DFT results

Task: estimate the r2SCAN result for Si on C's site near the interface of nitrided SiO2 on the polar faces of 4H-SiC (0.7 Å into the 4H-SiC from interface 1, the Si face, (0001), of 4H-SiC against nitrided SiO2, at a site bonded to 4 Si) (remark: one site in one model; shallow levels aren't counted; includes a wider rearrangement of the stack).
Answer: thermodynamically stable charge state with EF at the 4H-SiC valence band maximum 1 e and q(EF = EC), 4H-SiC 0.00 e